Simulation summary

| formula | symmetry | theory | remark | energy of mixing from Sn and Ge in the Ia-3 structure [meV/atom] |
|---|---|---|---|---|
| orthorhombic SnGe | Iba2 | DFT (LDA) | doubtful: it includes the strain energy of another functional's geometry | 24.33 |